First-principles data

WMo<sub>2</sub> (P-3m1, No. 164), zirconium substitutional on tungsten, 1-in-9 replacement by DFT (PBEsol) → substitutional energy -0.1 eV
ordered Ge<sub>0.6</sub>Si<sub>0.4</sub> (Cm, No. 8), antimony substitutional on germanium (site 6 of 6), 1-in-18 replacement by DFT (PBEsol) → substitutional energy 0.9 eV
SnS<sub>2</sub>, bromine substitutional on sulfur in a sheet, 1-in-24 replacement by DFT (PBE) (remark: doubtful) → substitutional energy -0.2 eV
ZnSb2O4 (P42/mbc), Mn substituting for Zn, 1 in 4 by r2SCAN meta-GGA → substitutional energy -0.7 eV
wurtzite MgTe, phosphorus substitutional on tellurium, 1-in-18 replacement by DFT (PBEsol) → substitutional energy 2.1 eV
PtTe (R-3m, No. 166), gold substitutional on platinum, 1-in-14 replacement by MACE-MPA-0 (machine-learned potential) (remark: doubtful: it includes the strain energy of another functional's geometry) → substitutional energy 0.8 eV
stishovite (SiO<sub>2</sub>), phosphorus substitutional on oxygen, 1-in-16 replacement by DFT (PBEsol) → substitutional energy 9.8 eV
Au<sub>5</sub>Sb (R32, No. 155), silicon substitutional on antimony, 1-in-4 replacement by PBE+D3(BJ) (remark: doubtful: it includes the strain energy of another functional's geometry) → substitutional energy 0.1 eV
Si<sub>2</sub>GeC (P6<sub>3</sub>mc, No. 186), nitrogen substitutional on carbon, 1-in-8 replacement by DFT (PBE) → substitutional energy 0.1 eV
antifluorite Mg2Ge (Fm-3m), In substituting for Ge, 1 in 16 by DFT (PBE) (remark: doubtful: the cell isn't fully relaxed) → substitutional energy 1.0 eV
Li<sub>3</sub>Zn (Fm-3m, No. 225), tin substitutional on zinc, 1-in-8 replacement by r2SCAN meta-GGA → substitutional energy -1.5 eV
Al<sub>2</sub>BAs<sub>3</sub> (P3m1, No. 156), germanium substitutional on arsenic (next to 1 B), 1-in-12 replacement by PET-MAD-S 1.6 (machine-learned potential) → substitutional energy 1.9 eV
HfNbN2 (P-6m2), O substituting for N, 1 in 18 by DFT (PBEsol) → substitutional energy -1.0 eV
mitrofanovite Pt<sub>3</sub>Te<sub>4</sub>, bromine substitutional on tellurium (site 2 of 2), 1-in-16 replacement by DFT-LDA (remark: doubtful: it includes the strain energy of another functional's geometry) → substitutional energy 0.0 eV
In6P3SbAs2 (P31m), S substituting for P, 1 in 9 by r2SCAN meta-GGA (remark: doubtful: it includes the strain energy of another functional's geometry) → substitutional energy -0.1 eV
InBP2 (R3m), Te substituting for P (4-fold site), 1 in 14 by DFT-LDA (remark: doubtful: it includes the strain energy of another functional's geometry) → substitutional energy 1.8 eV
ordered Ge<sub>0.5</sub>Si<sub>0.5</sub>O<sub>2</sub> (C222<sub>1</sub>, No. 20), bismuth substitutional on germanium, 1-in-4 replacement by r2SCAN meta-GGA (remark: doubtful: it includes the strain energy of another functional's geometry) → substitutional energy 3.7 eV
CdHg<sub>2</sub>Te<sub>3</sub> (P3m1, No. 156), antimony substitutional on tellurium (next to 1 Cd and 3 Hg), 1-in-12 replacement by PET-OMat-S (machine-learned potential) → substitutional energy 0.9 eV
h-ScN (P63/mmc), Sb substituting for N, 1 in 16 by DFT-LDA (remark: doubtful: it includes the strain energy of another functional's geometry) → substitutional energy 8.2 eV
Ga<sub>2</sub>Al<sub>2</sub>As<sub>3</sub>P (Pm, No. 6), iron substitutional on gallium (next to 2 As and 2 P), 1-in-8 replacement by PET-OMat-S (machine-learned potential) → substitutional energy 1.7 eV
CoNiAl2 (P4/mmm), Zn substituting for Co, 1 in 8 by PET-OMat-S (machine-learned potential) → substitutional energy 1.4 eV
Hg3Zn3S5Se (P3m1), Ga substituting for Zn (site 3 of 3), 1 in 9 by DFT-LDA (remark: doubtful: it includes the strain energy of another functional's geometry) → substitutional energy 0.8 eV
YTaO<sub>4</sub> (P2<sub>1</sub>, No. 4), hydrogen substitutional on oxygen (site 2 of 4), 1-in-16 replacement by MACE-MPA-0+D3(BJ) (machine-learned potential) → substitutional energy 4.7 eV
Mg4SSe3 (R3m), Cl substituting for Se (site 1 of 3), 1 in 12 by DFT-LDA → substitutional energy 0.8 eV
ScGe<sub>2</sub>SbTe<sub>5</sub> (P3m1, No. 156), lead substitutional on antimony, 1-in-4 replacement by r²SCAN+rVV10 (remark: doubtful: it includes the strain energy of another functional's geometry) → substitutional energy -0.6 eV
byströmite (MgSb<sub>2</sub>O<sub>6</sub>), chlorine substitutional on oxygen (site 1 of 2), 1-in-24 replacement by DFT (PBE) (remark: doubtful: it includes the strain energy of another functional's geometry) → substitutional energy 2.8 eV
ScTaPd<sub>6</sub> (P4/mmm, No. 123), zirconium substitutional on scandium, 1-in-4 replacement by DFT (PBEsol) → substitutional energy 0.9 eV
CrSiTe3 (R-3), Fe substituting for Si, 1 in 6 by rev-vdW-DF2 → substitutional energy 1.1 eV
Ti6TaVC4 (Cm), Hf substituting for Ti (site 4 of 4), 1 in 12 by PET-OMat-S (machine-learned potential) → substitutional energy 0.2 eV
CdSiN<sub>2</sub> (R3m, No. 160), silver substitutional on cadmium, 1-in-7 replacement by MACE-MPA-0+D3(BJ) (machine-learned potential) → substitutional energy 0.9 eV
GaAl<sub>2</sub>N<sub>3</sub> (P3m1, No. 156), boron substitutional on gallium (site 2 of 2), 1-in-8 replacement by DFT (PBE) → substitutional energy 0.3 eV
CdHg<sub>5</sub>Te<sub>6</sub> (P1, No. 1), silver substitutional on mercury (site 2 of 5), 1-in-10 replacement by PET-OMat-S (machine-learned potential) → substitutional energy 0.3 eV